DFT results

Compound; Symmetry; Case; Theory; Result
wurtzite GaN; P63mc; Ru on Ga's site, charge 0, spin 1/2, about Cs symmetry, nucleus: Ga with 4 N at 1.94 to 1.95 Å, 3.17 Å from the atom with the most spin, mean of 2 alike; r²SCAN on HSE06 geometries; "quadrupole coupling eQVzz/h of ⁶⁹Ga -3.64 MHz; net spin on the atom (in its Voronoi cell) 0.000 electrons"
beta-Ga2O3; C2/m, No. 12; substitutional W on the Ga site, charge +1, spin 1, on the Ga site with 6 O at a mean 2.00 Å, about C1 symmetry, nucleus: Ga with 4 O at 1.82 to 1.86 Å, 3.41 Å from the atom with the most spin; hybrid DFT (HSE06); "quadrupole coupling eQVzz/h of ⁶⁹Ga -22.7 MHz; field-gradient asymmetry η 0.88; net spin on the atom (in its Voronoi cell) 0.006 electrons; net s spin on the atom (in its PAW sphere) 0.003 electrons; net p spin on the atom (in its PAW sphere) 0.004 electrons; net d spin on the atom (in its PAW sphere) 0.001 electrons"